First-principles data

When Sc3CuSiS7 (P63) (+2.25% shear strain between [1-100] and [11-20]) is calculated with r²SCAN, the E(ε) − E(0) is 1.150 meV atom⁻¹ and the τ_shear is 0.873 GPa.
We ran r²SCAN on F4 V1 (P21/c) (spins ferromagnetic) and found that its net magnetic moment μ is 0.20 μB/atom.
When C6H6O7 (P212121) (at 2 GPa) is calculated with rVV10, the computed band-gap energy is 4.22 eV.
When Cl6 Mn2 Pb1 (P-31m) (-2% uniaxial strain along [0001]) is calculated with PET-OMat-S (machine-learned potential), the volume is 26.1 Å³/atom.
We ran GGA-PBEsol on Cu1 Pt3 Si6 (R-3m) and found that its volume is 15.6 Å³/atom.
When Cu1 Pd1 Sn4 (P4/mmm) is calculated with PET-OMAD-S (machine-learned potential), the min. optical phonon freq. at Γ (imag. as negative) is 66.20 cm⁻¹.
When Ge1 O4 Sn1 (Cmmm) (+2.4% biaxial strain in the (100) plane) is calculated with vdW-DF-C09, the computed band-gap energy is 0.37 eV.
We ran HSE06 on Rb2MgMnF6 (P4/mmm) (+1% biaxial strain in the (001) plane) (remark: not the ground state) and found that its net magnetic moment μ is 0.50 μB/atom.
When Ba2 O6 Ta1 Yb1 (Fm-3m) is calculated with HSE06 (remark: 4f levels left out), the computed band-gap energy is 4.97 eV.
When C1 Cl2 F3 I1 (Cmce) is calculated with r2SCAN+D3(BJ), the formation energy is -1.13 eV atom⁻¹.
When Ca1 Pd1 Sn4 (Cmcm) is calculated with r²SCAN, the volume is 25.0 Å³/atom.
We ran LDA on Al2 Pd1 (Fm-3m) (-1.5% biaxial strain in the (110) plane) and found that its volume is 16.4 Å³/atom.
We ran PET-OMAD-S+D3(BJ) (machine-learned potential) on γ-InSe (R3m) (-1% uniaxial strain along [1-100]) and found that its volume is 27.2 Å³/atom.
When Ru1 Ti4 (R-3m) is calculated with SevenNet-0 (machine-learned potential), the C44 is 18.58 GPa, the ν (Hill average) is 0.429, the aggregate compressional wave velocity VP is 5.377 km s⁻¹, the transverse elastic wave velocity in the polycrystal is 1.895 km s⁻¹ and the θD from elastic constants is 253.9 K.
We ran HSE06+D3 on HfZr2S5Te (P1) (+1% biaxial strain in the (001) plane) and found that its computed minimum direct band gap is 1.921 eV, its orientationally averaged effective hole mass (harmonic average) is 0.405 m_0, its E(ε) − E(0) is 2.052 meV atom⁻¹ and its ⟨σ∥⟩ (tension positive) is 1.385 GPa.
When CsRbAg6Te4 (C2/m) (+1.6% uniaxial strain along [001]) is calculated with TPSSh, the computed band-gap energy is 2.63 eV.
We ran r²SCAN on C1 In2 S1 (I-42d) (+4.5% uniaxial strain along [110], other dimensions held) and found that its orientationally averaged effective hole mass (harmonic average) is 0.180 m_0, its median optical transition energy is 4.634 eV, its E(ε) − E(0) is 17.17 meV atom⁻¹ and its σ (uniaxial, tension positive) is 5.760 GPa.
We ran MACE-MPA-0+D3(BJ) (machine-learned potential) on Ba3 O6 Sr2 Zn1 (C2) (remark: without LO-TO splitting) and found that its top zone-centre optical mode is 418 cm⁻¹.
We ran LDA (VWN) on Bi1 Ni1 Rh1 Sb1 Sr1 (P4/nmm) and found that its computed band-gap energy is 0.00 eV.
We ran HSE06 on Co2 La6 Pd1 (P-31m) and found that its volume is 33.6 Å³/atom.
When IrNi3Cu6Al2 (P3m1) is calculated with r2SCAN+rVV10, the formation energy is -0.11 eV atom⁻¹.
We ran HSEsol on Au1 In1 Ni4 (Cmmm) (remark: doubtful: it relaxed to a cell whose proportions differ from the given one's by over 8%) and found that its volume is 12.6 Å³/atom.
We ran HSE06 on Hf1 Ta1 (Pm-3m) (-1.5% biaxial strain in the (001) plane) and found that its volume is 20.3 Å³/atom.
We ran HSE06 on Cu4 Hf1 Sc5 (P4/mmm) and found that its volume is 18.7 Å³/atom.
We ran LDA on Au1 In1 Pd1 (I4mm) (-2.25% uniaxial strain along [001]) and found that its density of states within about 0.2 eV of the Fermi energy is 0.377 states/eV per atom and its average Fermi velocity is 9.959 10⁵ m/s.
We ran EAM (force field) on Al3 Co3 Cu1 (R3m) (+3% uniaxial strain along [0001]) (remark: doubtful: it relaxed to a cell whose proportions differ from the given one's by over 8%) and found that its volume is 13.6 Å³/atom.
We ran GGA-PBEsol on Sc4InY2N7 (R-3m) (at 4.5 GPa) and found that its volume is 12.0 Å³/atom.
When Ga1 Hf2 N1 (R-3m) is calculated with GGA-PBEsol, the volume is 15.1 Å³/atom.
We ran r²SCAN on In4 S3 Te1 (C2/m) (Cm order with 50% unlike pairs) and found that its mass density is 5.153 g/cm^3, its average distance from each atom to its closest neighbor is 2.578 Å, its cell parameter a is 9.906 Å, its cell length b is 8.171 Å, its cell length c is 10.88 Å and its lattice parameter β (conventional cell) is 91.27 degrees.
We ran BLYP on CaPdAuGa2 (I-4m2) (at 2.5 GPa) and found that its density of states within about 0.2 eV of the Fermi energy is 0.463 states/eV per atom.
We ran PET-OMat-S (machine-learned potential) on Ti2HfMoC4 (C2/m) and found that its polycrystalline shear modulus in the Voigt-Reuss-Hill approximation is 180.7 GPa, its Young's modulus (Voigt–Reuss–Hill average) is 441.8 GPa, its ν (Hill average) is 0.222, its aggregate compressional wave velocity VP is 7.915 km s⁻¹, its transverse elastic wave velocity in the polycrystal is 4.730 km s⁻¹ and its θD from elastic constants is 706.2 K.
When C6N4 (Pm-3m) is calculated with rev-vdW-DF2, the computed band-gap energy is 3.14 eV.